First-principles data

Q: What does DFT-LDA give for B2 AgSc (Pm-3m) (remark: without LO-TO splitting)?
A: The highest phonon wavenumber at q = 0 (without LO–TO splitting) is 172 cm⁻¹.

Task: estimate the HSE06+D3(BJ) result for C12H4Br4O2 (P21/c) (at 6 GPa) (remark: without LO-TO splitting).
Answer: highest phonon wavenumber at q = 0 (without LO–TO splitting) 3263 cm⁻¹

Q: What does vdW-DF-C09 give for Zr2Cr2CN3 (Imm2) (spins ferromagnetic)?
A: The mean density of states in a window of roughly ±0.4 eV centred on E_F is 0.532 states/eV per atom, the degree of spin polarisation around E_F is -0.79 % and the maximum atom-resolved spin moment is 0.430 Bohr magnetons.

Q: What does HSE12s give for tetragonal Pd9Fe2Hf (P4/mmm) (+2% biaxial strain parallel to (110))?
A: The mean density of states in a window of roughly ±0.4 eV centred on E_F is 0.298 states/eV per atom, the degree of spin polarisation around E_F is -18.39 % and the maximum atom-resolved spin moment is 4.092 Bohr magnetons.

Q: What does SevenNet-0 (machine-learned potential) give for PbSiOSe2 (P212121)?
A: The bulk modulus K is 25 GPa.

Q: What does mBJ give for cubic ZnBaNaSb (F-43m) (at the lattice parameters of NaBaHgSb) (remark: doubtful)?
A: The harmonic mean of the directional hole effective masses is 0.535 m_e.

Task: estimate the BLYP result for NbPd (P2/m).
Answer: mean density of states in a window of roughly ±0.2 eV centred on E_F 0.750 states/eV per atom

Task: estimate the r2SCAN meta-GGA result for monoclinic InBiSb2Te6 (C2) (C2 configuration, 58% heteroatomic pairs) (remark: doubtful: it includes the strain energy of another functional's geometry).
Answer: E_rel (reference: Imm2 ordering, 67% unlike pairs) 1.706 meV/atom

Task: estimate the DFT (PBEsol) result for CaLaIn4 (F-43m).
Answer: lowest zone-centre optic mode frequency (negative when imaginary) 41.06 cm⁻¹

Task: estimate the DFT (PBEsol) result for trigonal AlAu6La2 (P-3m1).
Answer: bulk modulus K 107 GPa

Task: estimate the DFT (PBEsol) result for tetragonal GaLiGeO4 (I-4).
Answer: conduction-band effective mass 0.42 m_e

Task: estimate the r2SCAN meta-GGA result for cubic HfWO4 (P2_13).
Answer: volume per atom 10 Å3/atom

Task: estimate the PET-OMat-S (machine-learned potential) result for rhombohedral MnSc2GeO6 (R3).
Answer: volume per atom 11 Å3/atom

Q: What does DFT (PBEsol) give for Ca2As2O7 (P-1)?
A: The conduction-band effective mass is 0.51 m_e.

Q: What does DFT (PBEsol) give for D019 SnTi3 (P6_3/mmc) (+2% biaxial strain in (0001), no Poisson relaxation) (remark: doubtful: the average over energy may be far from the value at the Fermi level itself, and can even change the other way)?
A: The mean density of states in a window of roughly ±0.2 eV centred on E_F is 1.136 states/eV per atom.

Q: What does N12 give for rhombohedral Zr2WHfC4 (R-3m)?
A: The mean density of states in a window of roughly ±0.2 eV centred on E_F is 0.232 states/eV per atom.